Simulation summary

At the transition-state theory on optB88-vdW//r²SCAN+rVV10 level, the reaction Hf(OtBu)4 → Hf(OtBu)3* + OtBu* (Hf(OtBu)4 = tetrakis(tert-butoxo)hafnium) at a full inhibitor layer of 3-hexyne (bound by hexyne → C6H9* + ½ H2; 3.2 per nm²) on bare ruthenium(0001) (1.57 nm² surface unit cell, gas-phase pressure of 10 Pa) (remark: not checked against measurements; from a constrained structure, not a true saddle; the final products' energy is unknown; the inhibitors move aside, over an unknown barrier; with estimated vibrations) shows a log10 of the net rate per site in s⁻¹, ignoring competing reactions (150 °C) of -54.7, a log10 of the net rate per site in s⁻¹, ignoring competing reactions (250 °C) of -45.3 and a log10 of the net rate per site in s⁻¹, ignoring competing reactions (350 °C) of -38.8.